Computed values

compound & case & theory & remark & infrared intensity (per cell, field normal to the surface) [km/mol] \\
\hline
a-SiO$_{2}$ (4.1 OH/nm²) & band of the antisymmetric C-H stretch of CH3 bonded to C (4 modes per cell) at the reacting site after the step O-H* + SiMe3(NEt2) → O-SiMe2(NEt2)* + CH4, 1.5 nm² cell & PBEsol & not checked against measurements; one small patch, and a learned potential made the glass; the product may have lower forms & 8.1 \\